First-principles data

## CuGaO8W2 [No. 3], P_O (site 4 of 4), 1 in 16
PBEsol results
lattice parameter a: 4.745 Å
unit-cell edge length b: 6.732 Å
unit cell dimension c: 4.814 Å
mean dopant–neighbour distance over the 3 closest atoms: 2.277 Å
relative change in mean atomic volume: 19.97 %